Computed values

BiScS₂ (P3m1)
functional: r2SCAN+rVV10
width of hyperbolic range: 0.97 eV
mean interband ε2 from 800 to 2500 nm: 0.95